When Ba2O6P2Sr (C2/m, #12) is calculated with r2SCAN, the density is 4.976 g/cm³, the mean distance to the nearest neighbour is 1.884 Å, the lattice constant a is 10.50 Å, the lattice constant b is 5.631 Å, the lattice constant c is 7.354 Å and the β of the conventional cell is 127.0 °.

When Be4OSe3 (P-43m, #215) is calculated with r2SCAN, the density is 4.248 g/cm³, the mean distance to the nearest neighbour is 1.946 Å, the lattice constant a is 4.834 Å, the mean distance from Se to its 4 nearest neighbours is 2.215 Å and the mean distance from O to its 4 nearest neighbours is 1.784 Å.

We ran PBEsol on ordered Mg0.5Zn0.5S (R-3m, #166) and found that its density is 2.841 g/cm³, its mean distance to the nearest neighbour is 2.232 Å, its lattice constant a is 3.918 Å, its lattice constant c is 20.28 Å and its mean distance from the Zn site to its 2 nearest neighbours is 2.112 Å.

We ran r2SCAN on CuSi2Zr (P4/nmm, #129) and found that its density is 5.662 g/cm³, its mean distance to the nearest neighbour is 2.534 Å, its lattice constant a is 3.686 Å, its lattice constant c is 9.105 Å and its mean distance from the Zr site to its 12 nearest neighbours is 2.872 Å.

When Pt2Ru4TaW (I4/mmm, #139) is calculated with r2SCAN, the density is 16.54 g/cm³, the mean distance to the nearest neighbour is 2.729 Å, the lattice constant a is 5.524 Å, the lattice constant c is 7.627 Å and the mean distance from the W site to its 12 nearest neighbours is 2.740 Å.

When AgCo3Ni2 (P4/mmm, #123) is calculated with r2SCAN, the density is 9.370 g/cm³, the mean distance to the nearest neighbour is 2.493 Å, the lattice constant a is 2.512 Å, the lattice constant c is 11.29 Å and the mean distance from the Ag site to its 12 nearest neighbours is 2.700 Å.

We ran HSE06 on As2BeSi (Pna21, #33) and found that its density is 4.116 g/cm³, its mean distance to the nearest neighbour is 2.274 Å, its lattice constant a is 6.488 Å, its lattice constant b is 7.504 Å, its lattice constant c is 6.196 Å and its mean distance from the As site to its 4 nearest neighbours is 2.306 Å.

We ran r2SCAN on CP3Zr4 (Pm-3m, #221) and found that its density is 5.661 g/cm³, its mean distance to the nearest neighbour is 2.583 Å, its lattice constant a is 5.165 Å, its mean distance from C to its 6 nearest neighbours is 2.583 Å and its mean distance from P to its 6 nearest neighbours is 2.583 Å.

When Mo2NbRh (Ama2, #40) is calculated with PBEsol, the density is 10.38 g/cm³, the mean distance to the nearest neighbour is 2.557 Å, the lattice constant a is 4.979 Å, the lattice constant b is 7.082 Å, the lattice constant c is 7.034 Å and the mean distance from the Rh site to its 12 nearest neighbours is 2.789 Å.

We ran r2SCAN on AsGa3In3N5 (P3m1, #156) and found that its density is 6.390 g/cm³, its mean distance to the nearest neighbour is 2.065 Å, its lattice constant a is 3.272 Å, its lattice constant c is 19.58 Å and its mean distance from the N site to its 4 nearest neighbours is 2.032 Å.

We ran r2SCAN on Co2Ta (Cmmm, #65) and found that its density is 13.33 g/cm³, its mean distance to the nearest neighbour is 2.516 Å, its lattice constant a is 3.656 Å, its lattice constant b is 11.39 Å, its lattice constant c is 3.575 Å and its mean distance from the Co site to its 12 nearest neighbours is 2.589 Å. In the lab, Co2Ta (α, MgZn2 type, P63/mmc) shows a density of 12.73 g/cm³ (X-ray density, X-ray diffraction).

We ran r2SCAN on Sc2CoPt3Ag2 (Fmmm) and found that its density is 12.39 g/cm³, its mean distance to the nearest neighbour is 2.796 Å, its lattice constant a is 7.706 Å, its lattice constant b is 8.106 Å, its lattice constant c is 8.150 Å and its mean distance from Pt to its 12 nearest neighbours is 2.825 Å.

When Hg2SnTe4Zn (P3m1, #156) is calculated with r2SCAN, the density is 6.341 g/cm³, the mean distance to the nearest neighbour is 2.797 Å, the lattice constant a is 4.517 Å, the lattice constant c is 16.24 Å and the mean distance from the Sn site to its 4 nearest neighbours is 3.127 Å.

We ran HSE06 on Br2Na4O (I4/mmm, #139) and found that its density is 2.918 g/cm³, its mean distance to the nearest neighbour is 2.457 Å, its lattice constant a is 4.515 Å, its lattice constant c is 14.95 Å and its mean distance from the Na site to its first shell of neighbours is 2.260 Å. In experiments on Br2Na4O (I4/mmm), a = 4.521, c = 14.908 Å (anti-K2NiF4 type).

We ran r2SCAN on W (P6/mmm, #191) and found that its density is 18.74 g/cm³, its mean distance to the nearest neighbour is 2.590 Å, its lattice constant a is 4.668 Å, its lattice constant c is 2.590 Å and its mean distance from the W site to its first shell of neighbours is 2.816 Å. In the lab, W (Im-3m) shows a density of 19.3 g/cm³ (bulk).

When Br2Cl2Cu2Hg (C2, #5) is calculated with r2SCAN, the density is 5.123 g/cm³, the mean distance to the nearest neighbour is 2.378 Å, the lattice constant a is 7.957 Å, the lattice constant b is 10.73 Å, the lattice constant c is 5.743 Å and the β of the conventional cell is 132.4 °.